{"compound": "La3AgN3", "space_group": "P4/mmm", "method": "r2SCAN", "density of states N(E) averaged over approximately EF ± 0.2 eV [states/eV per atom]": 0.302, "VRH shear modulus G [GPa]": 60.84, "Young's modulus (Voigt–Reuss–Hill average) [GPa]": 155.4, "C11 [GPa]": 189.9, "C12 [GPa]": 82.02, "C13 [GPa]": 66.60}